Calculated properties

According to optB88-vdW, a sheet of Mo2S3Se (space group P21/m) (2 layers) has a cleavage energy Ecl of 0.42 J/m^2.
At the r2SCAN level, a neutral Sc vacancy defect (Vac(Sc)) in Al2BiScO6 (space group R3, rhombohedral) (supercell size: 40 atoms) shows a computed maximum gap around the Fermi energy of 3.182 eV and a computed occupied-unoccupied gap of 0.053 eV.
At the MACE-MPA-0 (machine-learned potential) level, Pb5S3Se2 (space group R-3m, rhombohedral) shows a volume of 28.4 A^3/atom.
According to PBE, a thin film exposing the (010) face of NiPdGeSi (slab thickness of about 12 Å, indexed in the ordered cell, Ge atoms nearest the surface replaced with V) has an electronic density of states near the Fermi level (within about 0.2 eV) of 0.603 states/eV per atom, a near-EF spin polarization of 20.27 % and a maximum local spin moment of 2.126 μ_B.
At the r2SCAN level, the (100) surface of Ta5ZrC6 (space group C2/m, monoclinic) (t_film = 4.8 Å) shows an E_vac − EF of 4.13 eV.
According to MACE-MPA-0+D3(BJ) (machine-learned potential), Se substituting for N in Si2N2O (space group Cmc21) (1 in 12) has a substitutional energy of 4.50 eV.
At the PBE level, the (10-10) surface of TiWN2 (space group P-3m1, trigonal) (t_film = 7.3 Å) shows an E_surf of 2.12 J/m^2.
At the PET-OMat-S (machine-learned potential) level, a two-dimensional structure of GeBi2Se2Te2 (space group R3m, rhombohedral) (layer count 1) (remark: doubtful: it includes the strain energy of another functional's geometry) shows a ΔEf of -0.22 eV per atom.
According to LDA, the (11-20) surface of CoFeMn (space group P3m1, trigonal) (t_film = 3.6 Å) (remark: doubtful) has an electronic density of states near the Fermi level (within about 0.2 eV) of 1.900 states/eV per atom.
According to PBEsol, a Ta-for-Sc substitution (Ta(Sc)) in B2 AlSc (sublattice concentration 1/16) has a substitutional energy of 1.49 eV.
At the PBEsol level, NbTi2N3 (space group Pmmm, orthorhombic) shows an electronic density of states near the Fermi level (within about 0.4 eV) of 0.426 states/eV per atom.
At the LDA level, a two-dimensional structure of W2NbS4Se2 (space group Cm, monoclinic) (layer count 1) shows an electronic density of states near the Fermi level (within about 0.2 eV) of 0.393 states/eV per atom.